Computed values

MgMnGe (P4/nmm, tetragonal) by DFT (PBEsol) => lowest optical phonon at the zone centre (negative if imaginary) 127.1 cm⁻¹
C$_9$H$_9$ClO$_3$ (P2$_1$, monoclinic), under an applied pressure of 0.5 GPa by rVV10 => lowest optical phonon at the zone centre (negative if imaginary) 22.57 cm⁻¹
Zr$_2$FeCo (P4/mmm, tetragonal) by MACE-MPA-0 (machine-learned potential) => lowest optical phonon at the zone centre (negative if imaginary) 81.10 cm⁻¹
1T-HfSe$_2$ (P-3m1, trigonal) by DFT (LDA) => lowest optical phonon at the zone centre (negative if imaginary) 103.6 cm⁻¹